Calculated properties

BaPdAs in P-6m2 by r²SCAN → T_c assuming an effective Coulomb repulsion μ* of 0.10 1.3 K, T_c assuming an effective Coulomb repulsion μ* of 0.16 0.37 K
ZrCuSn2 in P4/nmm by PBEsol + spin-orbit coupling → T_c assuming an effective Coulomb repulsion μ* of 0.10 1.0 K, T_c assuming an effective Coulomb repulsion μ* of 0.16 0.24 K
Li2AgAl in F-43m by r²SCAN → T_c assuming an effective Coulomb repulsion μ* of 0.10 0.48 K, T_c assuming an effective Coulomb repulsion μ* of 0.16 0.00 K
Zr4BN in Imma by r²SCAN → T_c assuming an effective Coulomb repulsion μ* of 0.10 0.00 K, T_c assuming an effective Coulomb repulsion μ* of 0.16 0.00 K